Simulation summary

Q: What does HSE06 hybrid DFT give for hexagonal perovskite CsVCl₃?
A: The computed band gap is 3.1 eV.

Q: What does r2SCAN meta-GGA give for Fe₁₀CoPd (space group C2/m) (-2% uniaxial strain along [010])?
A: The longest distance from Fe to its first shell of neighbours is 2.947 Å and the mean transverse strain is 0.778 %.

Q: What does HSE03 give for Co₂MnAl₄ (space group I4mm) (remark: not the ground state; doubtful)?
A: The volume is 13 Å³ per atom.

Task: estimate the r2SCAN meta-GGA result for KCu3S2 (space group R-3m).
Answer: formation energy -0.4 eV per atom

Task: estimate the r2SCAN meta-GGA result for ordered CdS₀.₄Se₀.₆ (space group I4/mmm) (-3.6% uniaxial strain along [001]).
Answer: volume 22 Å³ per atom

Task: estimate the DFT (PBEsol) result for HfCo2NiGe2 (space group P-4m2) (on the lattice of HfPd2NiGe2).
Answer: density of states within about 0.2 eV of the Fermi level 0.978 states/eV per atom, spin polarisation near the Fermi level -9.40 % and largest spin moment on one atom 0.582 μB

Task: estimate the WC result for MoRhCu₄ (space group F4̄3m).
Answer: density of states within about 0.2 eV of the Fermi level 0.829 states/eV per atom

Q: What does vdW-DF-C09 give for AuHg4 (space group I4/mmm)?
A: The computed band gap is 0.0 eV.

Q: What does r2SCAN meta-GGA give for Hg₂Li₂SrP₂ (space group R3̄m)?
A: The volume is 21 Å³ per atom.

Q: What does PET-MAD-S 1.6+D3(BJ) (machine-learned potential) give for Mg₄SeSTe₂ (space group Aem2) (remark: without LO-TO splitting)?
A: The highest zone-center phonon is 339 cm⁻¹.

Task: estimate the DFT (PBEsol) result for CaPdP (space group P6₃/mmc) (+1% biaxial strain in the (10-10) plane).
Answer: density of states within about 0.2 eV of the Fermi level 0.602 states/eV per atom, energy relative to the unstrained cell 1.635 meV/atom and mean in-plane stress, positive in tension 1.352 GPa

Task: estimate the r2SCAN meta-GGA result for TaP (space group I4₁md) (+1.5% biaxial strain in the (100) plane).
Answer: volume 16 Å³ per atom